Computed values

formula; symmetry; theory; mean atomic volume [Å³/atom]
Ni3IrAs3Se5; P1; OFR2; 16.8
CuAl2PN4; I-42m; DFT (r2SCAN); 10.0
Na3BO4; P21/c; hybrid DFT (HSE06); 12.3
Hf2OsSi2; C2/m; DFT (r2SCAN); 16.6
CaSiAs2; I-42d; DFT (r2SCAN); 24.1
Ba4CaSi2Sb; I4/mcm; DFT (r2SCAN); 37.3
Mg2PdO4; P1; DFT (r2SCAN); 10.9
Ag4TiGe3Te8; R-3m; DFT (r2SCAN); 25.4
BeSiAs2; Pca21; r2SCAN+rVV10; 18.8
Ba6SrPdSn8O24; Amm2; r2SCANh; 13.9
Bi12PdTa3O27F; P1; hybrid DFT (HSE06); 15.1
BaIn2SiSeS5; P31; HSE06+D3; 24.6